Compound & Space group & Case & Functional & Remark & Result \\
\hline
intermetallic HfAl & Cmcm, orthorhombic & C at a vacancy of Al near Al on Hf's site & LAK + defect scattering theory & not checked against measurements; another form has nearly the same energy & residual resistivity in the dilute limit (averaged over directions) 53.9 μΩ cm per at.% \\
titanium silicide TiSi2 & Cmcm, orthorhombic & decohesion between adjacent (011) planes, C49 structure, a < c < b, corrugated cleavage plane with the two sides interlocking by 0.40 Å, Si-terminated on both sides & r2SCAN+rVV10 on r2SCAN geometries & not checked against measurements; this cut was chosen for its relaxed work, and a flat one may break fewer bonds & rigid work of separation (both faces together, unrelaxed) 4.17 J/m²; peak traction (in rigid separation, estimated at r2SCAN's peak opening) 34.5 GPa \\
amorphous multicomponent oxide with In, Ga and Zn cations in a mole ratio of 2:1:2 & - & O atom (bonded to 2 In, 1 Ga and 1 Zn; 2.91 Å from the defect) at interstitial H (charge +1; as a hydroxyl; nearest metals Zn at 2.5 Å, In at 2.6 Å, In at 2.7 Å, Zn at 2.9 Å and In at 3.1 Å) & DFT-r2SCAN & such values missed their lab check; a learned potential made the glass & quadrupole coupling C_Q of ¹⁷O -2.78 MHz; field-gradient asymmetry η 0.88 \\
a-SiO2 with 4.1 surface OH sites per nm² & - & etch step (*O)SiCl3 + Cl2(g) → *OCl + SiCl4(g) (Cl2 breaking the last Si-O back bond; once the site has reacted with 2 HCl), reacting Si: initial d(Si-O) = 1.61 Å, d(Si-Cl) = 2.01, 2.03, 2.04 Å, 1.61 Å bond broken, 1.45 nm² supercell & HSE06-D3(BJ)//r2SCAN+rVV10 & one patch of a glass that a learned potential made; one site of one small amorphous model; the surface is metastable, as it has a lower form & calculated gap of the thin slab with its surface states (before the step) 7.50 eV; highest occupied level of the slab (before the step, relative to vacuum) -9.00 eV; lowest unoccupied level of the slab (before the step, relative to vacuum) -1.50 eV \\
monoclinic (P21/c) Hf0.5Zr0.5O2 with Ba on 6.25% of the cation sites and Nb on 12.5% of the cation sites & - & stress-free, one quasi-random Hf13Zr13Nb4Ba2O64 cell & r2SCAN+rVV10 & not checked against measurements; the monoclinic phase is strongly distorted & energy relative to the polar Pca21 phase -41.7 meV per formula unit \\
an extra He atom in amorphous Ti35Al15N50 & - & in one cell, at the highest saddle of the easiest endless path, with nearby atoms Ti 1.81, Ti 1.93, N 2.02, N 2.08 Å away & DFT-r2SCAN & a learned potential made the glass & Bader charge of He -0.08 e; rough partial volume of He 6.7 Å³; change in the cell's magnetic moment on adding He 0.03 μB; largest displacement of a host atom (one of N) 0.31 Å \\
Ir(111), with a quarter layer of O in fcc hollows (2×2) & - & band of the skeletal bend at C bonded to three C and Pt (mixed with the Pt-C stretch of CH bonded to two C, Ir and Pt; the lower in wavenumber of 2 such; one mode per cell) at the reacting site after the step Pt(MeCp)Me3 → C9H15Pt* + H* (Pt(MeCp)Me3 dissociates at a C-H bond of the ring's methyl), 1.0 nm² cell & DFT-PBEsol & not checked against measurements; the product may have lower forms & infrared intensity (per cell, field normal to the surface) 7.1 km/mol \\
otherwise H-covered Ge(001)-2×1 & - & band of the symmetric B-H stretch of BH2 bonded to two Ge (one mode per cell) at the reacting site after the step B2H6(g) → BH3* + BH3(g) (at the two atoms of one dimer (bare Ge and bare Ge)), 2.6 nm² cell & r2SCAN+rVV10 & the product may have lower forms & harmonic wavenumber 2520 cm-1; anharmonic wavenumber (Morse estimate) 2417 cm-1; harmonic wavenumber with D in place of H 1817 cm-1 \\
C & Fd-3m, cubic & Va_C-S_C pair, charge -1, spin 1/2, about D3d symmetry, nucleus: S with 6 C at 1.97 Å, part of the defect and with the most spin & DFT-HSE06 & the isotropic part lacks core polarization & principal ³³S hyperfine value (smallest in size) 1126 MHz; principal ³³S hyperfine value (middle in size) 1134 MHz; principal ³³S hyperfine value (largest in size) 1134 MHz \\
amorphous In-Ga-O with In:Ga = 2:1 & - & O atom (bonded to 3 In and 1 Ga; 3.55 Å from the defect) at an O vacancy (charge 0; the missing O was bonded to 2 In and 1 Ga; nearest metals Ga at 1.6 Å, In at 1.9 Å, In at 2.6 Å, Ga at 3.1 Å and In at 3.6 Å) & DFT-r2SCAN & such values missed their lab check; a learned potential made the glass & quadrupole coupling C_Q of ¹⁷O -2.12 MHz; field-gradient asymmetry η 0.71 \\
sapphire (Al2O3) & - & C_O-C_O pair, charge +1, spin 1/2, about C1 symmetry, nucleus: Al with 3 O at 1.74 to 1.80 Å and 2 C at 2.02 to 2.06 Å, 2.02 Å from the atom with the most spin & DFT-HSE06 & - & quadrupole coupling eQVzz/h of ²⁷Al -9.83 MHz; field-gradient asymmetry η 0.25; net spin on the atom (in its Voronoi cell) 0.015 electrons; net s spin on the atom (in its PAW sphere) 0.002 electrons; net p spin on the atom (in its PAW sphere) 0.003 electrons; net d spin on the atom (in its PAW sphere) 0.002 electrons \\
ordered In0.5Al0.5P & P-4m2, tetragonal & Y_Al defect & DFT-r2SCAN & - & Bader charge of the Y atom (defect charge 0) 1.85 e \\
the reaction H2O* + O* → 2 OH* on Rh(111) precovered with 11.9 O per nm² & - & 1.01 nm² cell & optB88-vdW//rev-vdW-DF2 & the same calculation in rev-vdW-DF2 missed its lab check on clean surfaces' barriers; the layer rearranges into a higher form than its reference, and a lower one may exist; the top lies below the separated reactants or products & activation barrier from the separately adsorbed reactants 0.73 eV; reverse activation barrier from the separately adsorbed products -0.02 eV; energy of the transition state less that on the clean surface, both relative to the gas 1.48 eV \\
Si_Al defect near the interface between amorphous Al2O3 and the amorphous InGaZn4O7 beneath it & - & 4-coordinated site (all O) in amorphous Al2O3, 2.0 Å away from interface 1 & HISS & one site in one model; shallow levels aren't counted & stable charge across the gap of amorphous InGaZn4O7 1 e \\
Zn-O bond cleavage in Zn(OH)(H2O)2-OGa(OH)2(H2O) (a cluster model for In, Ga, Zn or Sn oxides such as IGZO or ITO) by HF2⁻ in aqueous solution & - & alternative path (not the lowest found) with the incoming ligand adding to the metal first, 3 extra explicit waters, 1 M etchant & r2SCAN-D4/SMD//B3LYP-D4 & this method missed its lab check; the metal has fewer neighbors than in many solids, so may react far more easily than its film; the metal may hold too few waters; ωB97M-V's barriers on metals are below measured ones; forms with a further bridge, which can be much lower, were left out & Gibbs energy barrier at 25 °C (largest rise from the reactants or any minimum reached first) 33.9 kJ/mol \\
m-HfO2 & - & Li_i-Sn_Hf pair, defect charge of +1 & DFT-r2SCAN & such values missed their lab check & initial-state O 1s binding-energy shift from the perfect crystal (one atom 1.7 Å from the defect's centre, the lower in value of 2 sorts there) 0.46 eV; initial-state O 1s binding-energy shift from the perfect crystal (one atom 1.7 Å from the defect's centre, the higher in value of 2 sorts there) 0.55 eV; initial-state O 1s binding-energy shift from the perfect crystal (one atom 1.8 Å from the defect's centre) 0.39 eV; initial-state O 1s binding-energy shift from the perfect crystal (one atom 2.4 Å from the defect's centre) -0.15 eV; initial-state O 1s binding-energy shift from the perfect crystal (one atom 2.8 Å from the defect's centre, the lower in value of 2 sorts there) 0.28 eV; initial-state O 1s binding-energy shift from the perfect crystal (one atom 2.8 Å from the defect's centre, the higher in value of 2 sorts there) 0.37 eV \\
amorphous Ga-Zn-O with Ga:Zn = 2:1 & - & Ga atom (bonded to 4 O; 3.66 Å from the defect) at an O vacancy (charge 0; the missing O was bonded to 3 Ga; nearest metals Ga at 1.4 Å, Ga at 2.2 Å, Ga at 2.8 Å, Zn at 3.3 Å and Ga at 3.3 Å) & LAK on r2SCAN geometries & such values missed their lab check; a learned potential made the glass & quadrupole coupling C_Q of ⁷¹Ga -10.2 MHz \\
gaseous VBr2 & - & name: vanadium dibromide & binary-encounter-Bethe (BEB) theory on Hartree-Fock orbitals with an ωB97M-V threshold & not checked against measurements & electron-impact ionization rate coefficient (Maxwellian electrons, kT = 2 eV) 3.6e-16 m³/s; electron-impact ionization rate coefficient (Maxwellian electrons, kT = 3 eV) 3.1e-15 m³/s; electron-impact ionization rate coefficient (Maxwellian electrons, kT = 5 eV) 1.9e-14 m³/s; electron-impact ionization rate coefficient (Maxwellian electrons, kT = 10 eV) 9.2e-14 m³/s \\
amorphous In-Ga oxide (In:Ga = 3:1) & - & O atom (neighbours In at 2.07 Å (which has 6 O), In at 2.14 Å (6 O), In at 2.15 Å (5 O), In at 2.61 Å (7 O); 2.58 Å from the defect) at interstitial H (charge -1; as H on metal; nearest metals In at 1.9 Å, In at 1.9 Å, In at 2.4 Å, In at 3.1 Å and In at 3.2 Å) & HSE06 ΔSCF on r2SCAN geometries & not checked against measurements; a learned potential made the glass; usually not the lowest form at this charge; without the cell's charged background, about 0.2 eV higher per unit of positive charge & core-level O 1s binding-energy shift (relative to its element's mean in the defect-free film) -0.70 eV \\
R3m-phase InGaZnO4 doped on the Zn site at Lu/(Lu + Zn) = 11.1 at.% (1.4×10²¹ Lu atoms/cm³) & - & gallium and zinc occupying different crystal layers, neutral dopant superlattice, r2SCAN cell parameters of the undoped host, SOC excluded & TASK on r2SCAN geometries & the same calculation in HSE06 missed its lab check & Fermi level above the valence band edge 4.051 eV; rise of the absorption edge 1.396 eV; optical effective mass of the electrons 0.476 m_e; unscreened plasma energy 1.99 eV \\
decomposition of AlH3(N(CH3)3)* to AlH3* + N(CH3)3* on Ru(0001) with a preadsorbed O layer of 9.8 nm⁻² & - & cell cross-section 1.02 nm^2 & harmonic transition-state theory on rev-vdW-DF2 & this method missed its lab check on clean surfaces' barriers; the barrier may be too high, as the path starts above the reactants' lowest state; any barrier to entering the layer is left out; may be too fast, as any rise to the separated fragments isn't counted & log10 of the reaction probability per collision from the gas (300 °C, if the layer doesn't block it) 0.0 \\
bare Mo(110) & - & O atom (bonded to C and Ti) of intact adsorbed Ti(OiPr)4, coverage 0.65 per nm² & RPBE ΔSCF on r2SCAN+rVV10 geometries & not checked against measurements; the hole is probably overscreened in this small cell; a charge-transfer final state, so the main line may lie higher & core-level O 1s binding-energy shift (relative to O bonded to C and Ti in gaseous Ti(OiPr)4, after adding the adsorbate-free surface's work function) -0.24 eV \\
rhombohedral BaTiO3 & R3m, rhombohedral & Mo_Ba defect & DFT-r2SCAN & the spin is unsure & unpaired electrons (charge +4) 0.0; unpaired electrons (charge +3) 1; unpaired electrons (charge +2) 2; unpaired electrons (charge +1) 3 \\
the gas-phase ligand exchange Mo(CH2CHCH2)4 + Si2H6 → MoH(CH2CHCH2)3 + CH2CHCH2SiH2SiH3 & - & - & transition-state theory with Eckart tunneling on r2SCAN-D4//ωB97X-D3(BJ) & not checked against measurements; part of the path wasn't followed, so the barrier may be higher & log10 of the rate constant in cm³ molecule⁻¹ s⁻¹ (100 °C, high-pressure limit) -31.8; log10 of the rate constant in cm³ molecule⁻¹ s⁻¹ (200 °C, high-pressure limit) -28.1; log10 of the rate constant in cm³ molecule⁻¹ s⁻¹ (300 °C, high-pressure limit) -25.7; log10 of the rate constant in cm³ molecule⁻¹ s⁻¹ (400 °C, high-pressure limit) -23.9 \\